Calculated properties

| formula | symmetry | case | functional | remark | result |
|---|---|---|---|---|---|
| monoclinic HfO₂ | No. 14 | La(Hf)–Liᵢ, charge +1, spin 1/2, about C1 symmetry, nucleus: La with 7 O at 2.23 to 2.47 Å, part of the defect, 4.44 Å from the atom with the most spin | HSE06 hybrid DFT | the isotropic part lacks core polarization | smallest-magnitude principal value of the ¹³⁹La hyperfine tensor 43.1 MHz; intermediate-magnitude principal value of the ¹³⁹La hyperfine tensor 43.5 MHz; largest-magnitude principal value of the ¹³⁹La hyperfine tensor 105 MHz |
| α-cristobalite SiO2(101) with 4.9 single silanols per nm² | - | C atom (in a molecule with no bond to the surface; bonded to H, 2 C and Co; one of 5 alike) of intact adsorbed CoCp(CO)2, coverage 0.61 per nm² | PBEsol ΔSCF on r2SCAN+rVV10 geometries | not checked against measurements | core-level C 1s binding-energy shift (relative to C bonded to H, 2 C and Co in gaseous CoCp(CO)2) 0.02 eV |